First-principles data

Ca$_2$AlTaO$_6$(001) slab (P2$_1$/c), against: SiC
functional: band alignment (HSE06, as a correction to r²SCAN)
remark: from the mean of two faces 1.8 eV apart; about 2.0 eV more on a face of like energy
barrier for holes from cubic SiC by HSE06: -0.10 eV

Gd$_2$ZrO$_5$(110) slab (Cmcm)
functional: band alignment (HSE06, as a correction to r²SCAN)
remark: about 0.5 eV less on a face of like energy
barrier for holes from cubic SiC by HSE06: 0.05 eV
limiting barrier from cubic SiC by HSE06 at the most stable face: 0.05 eV

CaAlTaO$_5$(110) slab (P2$_1$/c), against: SiC
functional: band alignment (HSE06, as a correction to r²SCAN)
remark: about 0.8 eV more on a face of like energy
barrier for holes from cubic SiC by HSE06: 1.16 eV

ScHfTaO$_6$(010) slab (Pbcn), against: SiC
functional: band alignment (HSE06, as a correction to r²SCAN)
remark: from the mean of two faces 0.5 eV apart; about 0.9 eV more on a face of like energy
barrier for holes from cubic SiC by HSE06: 1.45 eV